First-principles data

1. Q³ α-cristobalite SiO₂(101) surface (4.9 SiOH nm⁻²), band of the rock of CH3 bonded to C (mixed with the skeletal bend at C bonded to three C and O; skeletal bend at Hf bonded to two Cl and three O; the 5th highest in wavenumber of 5 such; one mode per cell) at the reacting site after the step O-HfCl3* + tBuOH → O-HfCl2(OtBu)* + HCl (earlier: HfCl4 binds at O-H and loses Cl as HCl), 1.6 nm² surface cell: r2SCAN+rVV10 (remark: the product may have lower forms) assigned motion's contribution to the vibrational band 38 %